Simulation summary

Q: What does LAK on r2SCAN geometries give for an O atom (bonded to 2 In and 1 Zn; 3.97 Å from the defect) at interstitial H (charge -1; as a hydroxyl; nearest metals Ga at 2.6 Å, Zn at 2.6 Å, Zn at 2.8 Å, In at 2.9 Å and In at 3.1 Å) in amorphous form of InGaZnO₄ (remark: such values missed their lab check; a learned potential made the glass; metals trap two of the electrons, and in HSE06 such forms are almost never as stable as charge +1)?
A: The oxygen-17 quadrupolar coupling C_Q is 4.98 MHz.

Task: estimate the rev-vdW-DF2 result for solid Ru(C5Me5)(S2CNMe2)(CO) (molecular crystal, SG P1̄, 4 f.u./primitive cell).
Answer: mass per unit volume 1.609 g/cc

Task: estimate the ωB97M-V/SMD//B3LYP-D4 result for the reaction Si(OH)₃-SiH₃ + F⁻ (Si-Si cleavage, aqueous, Si cluster model) (1 M etchant, 4 more waters treated explicitly, associative channel) (remark: this method missed its lab check; the change with temperature is unreliable).
Answer: Gibbs free energy barrier at 80 °C (largest rise from the reactants or any preceding minimum) 51.8 kJ mol⁻¹ and log10 of the Eyring rate constant per bond (s⁻¹) at 80 °C and 1 M etchant 5.2

Q: What does ωB97M-V//ωB97X-D3(BJ) give for gaseous P4 (name: tetraphosphorus)?
A: The P 3p AO contribution to the excess-electron MO (optimized anion) is 93 % and the RMS radius of the excess-electron orbital in the relaxed anion is 2.4 Å.

Task: estimate the RPBE//r2SCAN+rVV10 result for the removal of one surface atom as H2O(g) on (101) surface of α-cristobalite SiO₂ at an initial F coverage of 4.9 nm⁻² and an added HF coverage of 2.5 nm⁻² (surface unit cell of 1.63 nm²) (remark: not checked against measurements; a rebuilt layer, which a real surface needn't reach; an upper bound).
Answer: energy cost of removal at the easiest site found, with any ligands abstracted from the surface 3.17 eV

Task: estimate the transition-state theory on optB88-vdW//r2SCAN+rVV10 result for the reaction Mo(PhEt)2 → C16H19Mo* + H* (by C-H scission; Mo(PhEt)2 = bis(ethylbenzene)molybdenum) at a full inhibitor layer of aniline (bound by aniline → C6H6N* + ½ H2; 2.6 per nm²) on clean Mo(110) (at a gas pressure of 10 Pa, in a 1.54 nm² simulation cell) (remark: not checked against measurements; a spectator ligand has slipped on or left its metal; an unconfirmed saddle; other bonds change too; the inhibitors move aside, over an unknown barrier; with estimated vibrations).
Answer: log10(k_−1/s⁻¹) for the reverse step at 250 °C -3.2

Q: What does DD-PBE0 give for hydrogen interstitial defect in amorphous In-Ga-Zn oxide of metal composition In:Ga:Zn = 1:2:1 (N = 171 atoms, sample 5, EF − E_CBM = 0, with respect to ½H₂) (remark: a learned potential made the glass; not checked against measurements; includes a lasting rearrangement of the glass)?
A: The formation energy of a hydroxyl with two nearby trapped electrons at the most stable site in charge state -1 is -0.98 eV.

Q: What does DLPNO-CCSD(T)/CBS//B3LYP-D4 plus ωB97M-V/SMD solvation give for the reaction of SiF₃(OAs(OH)₂) with H₃PO₄ in water to give SiF₃(OP(O)(OH)₂) and As(OH)₃ (undissociated species, c = 1 mol/L, pure H2O as implicit solvent only) (remark: checked against only a few measurements)?
A: The free energy of reaction ΔGr (T = 25 °C) is 18.4 kJ mol⁻¹.

Task: estimate the RPBE on rescaled r2SCAN geometries result for one additional Cl atom incorporated in an amorphous Ti₃₅Si₂₂N₄₃ matrix (in one cell, at the highest saddle of the easiest endless path, with nearby atoms Ti 2.28, Si 2.48, Ti 2.53, N 2.55, N 2.60, Ti 2.63, Ti 2.68 Å away, without zero-point energy) (remark: not checked against measurements; the glass itself settled at a site, which makes this unsure; a most stable site has a host atom moved to another place, and a lower one may have been missed; for H in metallic glasses such barriers are mostly above the measured ones; a learned potential made the glass).
Answer: Ea for diffusion 4.42 eV

Task: estimate the RPBE//rev-vdW-DF2 result for the reaction Ir(acac)(CO)2(g) + 3 H2O(g) → Ir(s) + 7 CO(g) + 13/2 H2(g) (acac: acetylacetonate) (remark: this method missed its lab check, putting depositions too far uphill).
Answer: electronic energy change of the reaction, ΔE 8.65 eV, ΔG at 200 °C with each gas at 1 bar 0.82 eV, ΔG at 300 °C with each gas at 1 bar -0.47 eV and ΔG at 400 °C with each gas at 1 bar -1.76 eV

Task: estimate the rev-vdW-DF2 result for the reaction CH3OH* → CH3O* + H* on Al-terminated RuAl(100) (remark: this method missed its lab check).
Answer: forward barrier Ea,fwd, referenced to the adsorbed reactant 0.32 eV and transition-state energy relative to the gas-phase reactant -0.45 eV

Task: estimate the HSE06-D3(BJ)//r2SCAN+rVV10 result for the reaction Zr* + F* + CH3OH(g) → Zr(OCH3)* + HF(g) at the added Zr atom (originally bonded to 6 F) on β-ZrF₄(100) carrying one extra ZrF₄ formula unit (surface unit cell of 1.54 nm²) (remark: not checked against measurements; a state may be metastable).
Answer: ligand uptake energy (negative = exothermic) 0.02 eV

Q: What does optB88-vdW//r2SCAN+rVV10 give for the reaction HfCp2Cl2 → HfC10H10Cl* + Cl* (HfCp2Cl2 = dichlorobis(cyclopentadienyl)hafnium) on amorphous HfO₂ with 6.7×10¹⁴ OH/cm² (1.19 nm² surface unit cell) (remark: r2SCAN+rVV10 missed its lab check on barriers; one patch of a glass that a learned potential made; the saddle covers only part of the step)?
A: The activation barrier from the adsorbed state is 1.18 eV and the transition-state level, with the zero of energy at the separated reactants is -0.32 eV.

Task: estimate the transition-state theory on r2SCAN+rVV10 result for HfI4 adsorbed on a full inhibitor layer of acetylacetone (enol) (bound by Hacac → C5H7O2* + ½ H2; 2.7 per nm²), less one molecule per cell, on bare Cu(111) (1.48 nm² cell, gas at 10 Pa) (remark: not checked against measurements; the inhibitors move aside, over an unknown barrier; with estimated vibrations).
Answer: log₁₀ of the equilibrium fractional surface coverage of the undissociated molecule at 250 °C, reactions excluded 0.0

Q: What does CCSD(T)//ωB97X-D3(BJ) give for dissociative electron ionisation of isolated Ir(CO)(N₂) (products: Ir(N₂), CO⁺, 2 e⁻) (remark: not checked against measurements)?
A: The 0 K thermochemical limit for the reaction is 16.82 eV.

Q: What does transition-state theory on RPBE//r2SCAN+rVV10 give for the etch step (*Si)(*SiH)SiF2 + H2O(g) → (*SiH)SiF2(OH) + *SiH (H2O breaking the Si-Si back bond; once the site has reacted with 1 HF) on Si(110), with one H on each top Si atom (1.25 nm² cell) (remark: r2SCAN+rVV10 missed its lab check on barriers; a higher saddle may lie on the way)?
A: The common logarithm of the rate in s⁻¹ per empty site for crossing the barrier from the gas at 1 Torr and 25 °C is -15.3, the common logarithm of the rate in s⁻¹ per empty site for crossing the barrier from the gas at 1 Torr and 250 °C is -7.9 and the common logarithm of the rate in s⁻¹ per empty site for crossing the barrier from the gas at 1 Torr and 600 °C is -3.8.

Task: estimate the r2SCAN meta-GGA result for an O atom (bonded to 2 Ga and 1 Zn; 2.48 Å from the defect) at interstitial H (charge -1; as H on metal; nearest metals Ga at 1.5 Å, Ga at 2.3 Å, Zn at 2.5 Å, Zn at 3.0 Å and Ga at 3.1 Å) in amorphous In-Ga-Zn-O (In:Ga:Zn = 1:1:4) (remark: such values missed their lab check; a learned potential made the glass; usually not the lowest form at this charge).
Answer: oxygen-17 quadrupolar coupling C_Q 6.15 MHz and quadrupolar asymmetry parameter ηQ 0.24

Q: What does r2SCAN+rVV10 give for one Xe atom in hydrogen-free a-SiOC containing 9 at.% carbon (Si₄₂C₁₀O₆₄ cell) (at the bottleneck of one simulation cell, within a ring of 9 Si and 9 O, centered 2.46 Å from the nearest atom of the unperturbed glass, shortest contact Xe···O 2.73 Å) (remark: the glass is a bond-switching model)?
A: The length of the jump through the saddle point is 6.7 Å, the maximum host-atom displacement between the endpoints of the migration step is 0.1 Å, the diffusion barrier of that individual hop from its less stable site, with coarser settings is 1.10 eV and the Em of that single hop from its lower-energy site (coarser settings) is 1.84 eV.

Q: What does ωB97X-D3(BJ) give for gaseous CoCl2 (name: cobalt dichloride)?
A: The distance from the cobalt centre to a ligand chlorine atom is 2.091 Å and the θ_Cl-Co-Cl is 180 deg.

Q: What does r2SCAN meta-GGA give for hexagonal GaN (P63mc) in which S substitutes for 2.08% of the N (dopant concentration 9.2×10²⁰ cm⁻³) (periodic charge-neutral doping, pristine r2SCAN lattice constants) (remark: not checked against measurements)?
A: The (EF − E_CBM)_SOC − (EF − E_CBM)_noSOC for the rigid-band pristine host with the same number of electrons is 0.000 eV.

Q: What does detailed balance with unit sticking on RPBE//rev-vdW-DF2 give for RhCp(CO)2 adsorbed on Rh(111) (remark: the same calculation in rev-vdW-DF2 missed its lab check on binding energies)?
A: The log10 of the desorption rate constant in s⁻¹ at 200 °C is 3.6, the log10 of the desorption rate constant in s⁻¹ at 300 °C is 6.1 and the log10 of the desorption rate constant in s⁻¹ at 400 °C is 7.8.

Task: estimate the ωB97M-V//PBE0-D3(BJ) result for the gas-phase reaction SiH2Cl2 → SiHCl + HCl (remark: not checked against measurements).
Answer: molar enthalpy of reaction at 298 K 273.1 kJ mol⁻¹

Q: What does harmonic transition-state theory on rev-vdW-DF2 give for the reaction CHCOH* → CHCO* + H* on Co(0001) (remark: this method missed its lab check on barriers)?
A: The log10 k_fwd (s⁻¹) at 200 °C is 5.1, the log10 k_fwd (s⁻¹) at 300 °C is 6.5, the log10 k_fwd (s⁻¹) at 400 °C is 7.5, the log₁₀(k_−1/s⁻¹), reverse step, per site with θ = 1 for each reacting adsorbate, T = 300 °C is 3.0 and the log₁₀ of the surface reaction probability per collision from the gas phase at 300 °C is 0.0.

Q: What does r2SCAN meta-GGA give for a nearest-neighbor Va(B)–O(N) pair in BN (F4̄3m, cubic) (in the q = -2 charge state)?
A: The B Bader charge (mean of 3 atoms, 1.9 Å from defect centre) is 2.24 e, the N Bader charge (mean of 3 atoms, 2.1 Å from defect centre) is -2.20 e, the B Bader charge (mean of 4 atoms, 2.7 Å from defect centre) is 2.20 e, the N Bader charge (mean of 3 atoms, 3.2 Å from defect centre) is -2.20 e and the B Bader charge (mean of 3 atoms, 3.2 Å from defect centre) is 2.20 e.